DFT results

Q: What does HSE06 hybrid DFT give for N_O-Sr_Hf in hafnium oxide (HfO2) [Pca2_1, No. 29] (in its lowest form at each charge) (remark: not checked against measurements)?
A: The hydrostatic strain-induced shift in formation energy for charge state q = +1 at ΔV/V = -1.5%, with E_F at the valence band maximum is 380 meV, the hydrostatic strain-induced shift in formation energy for charge state q = +1 at ΔV/V = +1.5%, with E_F at the valence band maximum is -378 meV, the formation enthalpy change of the defect in charge state +1 with -2% equibiaxial strain in the (001) plane, Fermi energy at the valence-band edge is 780 meV, the formation enthalpy change of the defect in charge state +1 with +2% equibiaxial strain in the (001) plane, Fermi energy at the valence-band edge is -803 meV, the strain-induced shift in formation energy for charge state q = +1 with E_F at the valence band maximum, uniaxial stress along [100], ε = -1% is 60 meV and the strain-induced shift in formation energy for charge state q = +1 with E_F at the valence band maximum, uniaxial stress along [100], ε = +1% is -63 meV.

Task: estimate the HSE06 hybrid DFT result for N_O-Zr_Ga in β-gallium oxide (in its lowest form at each charge) (remark: the pair may not be bound; not checked against measurements).
Answer: hydrostatic strain-induced shift in formation energy for charge state q = +2 at ΔV/V = -1.5%, with E_F at the valence band maximum 185 meV, hydrostatic strain-induced shift in formation energy for charge state q = +2 at ΔV/V = +1.5%, with E_F at the valence band maximum -185 meV, formation enthalpy change of the defect in charge state +2 with -2% equibiaxial strain in the (001) plane, Fermi energy at the valence-band edge 713 meV, formation enthalpy change of the defect in charge state +2 with +2% equibiaxial strain in the (001) plane, Fermi energy at the valence-band edge -481 meV, strain-induced shift in formation energy for charge state q = +2 with E_F at the valence band maximum, uniaxial stress along [100], ε = -1% 132 meV and strain-induced shift in formation energy for charge state q = +2 with E_F at the valence band maximum, uniaxial stress along [100], ε = +1% -124 meV